- orthorhombic CaCuSi (No. 44): r2SCAN meta-GGA volume 18.2 Å³ per atom
- monoclinic SrAu₁₁Zn (No. 12): r2SCAN meta-GGA volume 19.0 Å³ per atom
- rhombohedral Zr₂InN (No. 166): r2SCAN meta-GGA volume 17.5 Å³ per atom
- cubic La₂₁Mo₈C₁₂Bi₇ (No. 225): r2SCAN meta-GGA volume 25.4 Å³ per atom
- BaIn2Bi2 (P63/mmc): r2SCAN+rVV10 volume 37.4 Å³ per atom
- Rb2KTlBr4 (P2/m): r2SCAN+rVV10 volume 37.8 Å³ per atom
- monoclinic BaSrPuN₃ (No. 15): r2SCAN meta-GGA volume 19.7 Å³ per atom
- La3Co (P63/mcm): r2SCAN meta-GGA volume 31.9 Å³ per atom
- orthorhombic LaMg₅Sn₂ (No. 71): r2SCAN meta-GGA volume 25.8 Å³ per atom
- MgCoRh2N (P4/mmm): r2SCAN meta-GGA volume 12.4 Å³ per atom
- monoclinic Mg₈Rh₂Cu (No. 12): r2SCAN meta-GGA volume 17.8 Å³ per atom
- tetragonal SrAg₂Se₂ (No. 139): r2SCAN meta-GGA volume 23.6 Å³ per atom
- La6MgRu2 (C2/m): r2SCAN meta-GGA volume 29.6 Å³ per atom
- monoclinic WRh₄Ir₂Pt₂ (No. 12): r2SCAN meta-GGA volume 14.4 Å³ per atom
- monoclinic LiBC₂O₄F₂·2H₂O (No. 14): r2SCAN+rVV10 volume 9.4 Å³ per atom
- tetragonal Ba₂PdAu₃Sb₄ (No. 115): r2SCAN+rVV10 volume 25.8 Å³ per atom
- NbV2Pt (Ama2): r2SCAN meta-GGA volume 15.1 Å³ per atom
- monoclinic SrSb₃Se₆ (No. 11): r2SCAN+rVV10 volume 28.0 Å³ per atom
- tetragonal Na₂RuF₆ (No. 136): r2SCAN meta-GGA volume 13.8 Å³ per atom
- trigonal Y₉Mg₃C₂ (No. 164): r2SCAN meta-GGA volume 26.9 Å³ per atom
- AgRhPuO6 (C2/c): r2SCAN meta-GGA volume 12.9 Å³ per atom
- trigonal Ba₂LaS₃ (No. 164): r2SCAN+rVV10 volume 29.6 Å³ per atom
- CsAg2AuS2 (C2/m): r2SCAN+rVV10 volume 28.3 Å³ per atom
- Pd4InSe8 (F-43m): r2SCAN meta-GGA volume 23.7 Å³ per atom